Calculated properties

compound & case & functional & remark & result \\
\hline
pristine Cu(100) & Si atom (in H8NSi3; bonded to 3 H and N, and to Cu of the surface) of reacted trisilylamine (split into H8NSi3 (on Cu) and H (on Cu)), areal coverage of 0.99 per square nanometer & r2SCAN ΔSCF on r2SCAN+rVV10 geometries & not checked against measurements; other products may be lower & vacuum-referenced Si 2p3/2 BE shift (adsorbate-free substrate's work function added) from the gas-phase SiH₃(NSi₂H₆) value for Si with bonds to 3 H and N -1.46 eV; initial-state part of the Si 2p3/2 shift (relative to Si bonded to 3 H and N in gaseous SiH3(NSi2H6), after adding the adsorbate-free surface's work function) 1.19 eV; final-state (screening) part of the Si 2p3/2 shift (relative to Si bonded to 3 H and N in gaseous SiH3(NSi2H6), after adding the adsorbate-free surface's work function) -2.65 eV \\
amorphous indium gallium zinc oxide with an atomic ratio of In:Ga:Zn = 2:1:1 & O atom (bonded to 1 In, 1 Ga and 2 Zn; 3.10 Å from the defect) at an O vacancy (charge +2; the missing O was bonded to 1 In, 2 Ga and 1 Zn; nearest metals Ga at 2.1 Å, Ga at 2.3 Å, In at 2.7 Å, Ga at 3.0 Å and Zn at 3.0 Å) & DFT-r2SCAN & such values missed their lab check; a learned potential made the glass; includes a lasting rearrangement of the glass & ¹⁷O C_Q -3.11 MHz; quadrupole asymmetry parameter η 0.12 \\
La₂Si₂O₇ (amorphous) & reaction La-O + NH3 → La-NH2 + H-O of one molecule with one La-O bond, for cleavage of one typical La–O bond of length 2.64 Å, La center bound to 8 O, departing O bound to 1 Si and 3 La, angles at O of 94°, 98° and 113° to the bond & transition-state theory on r2SCAN+rVV10 & not checked against measurements; a learned potential made the glass; other bonds change too; the attacked bond doesn't fully break; a higher saddle may lie on the way; no tunnelling or back reaction & log10 of the frequency factor in s⁻¹ at 25 °C, zero-point term included 13.8; log10 of the frequency factor in s⁻¹ at 400 °C, zero-point term included 13.4; log10 of the frequency factor in s⁻¹ at 900 °C, zero-point term included 13.3 \\
(Al,Nb)-codoped HfO₂ in the non-polar Pbcn phase, with Al on 6.25% and Nb on 6.25% of cation sites & epitaxially strained to the (001) plane of the polar phase at 0% biaxial strain, in its own lowest-energy orientation, single Hf₂₈Al₂Nb₂O₆₄ SQS & DFT (LDA) & not checked against measurements & shortest pseudocubic lattice parameter 4.941 Å; second-longest pseudocubic lattice parameter 5.179 Å; maximum pseudocubic lattice parameter 5.507 Å \\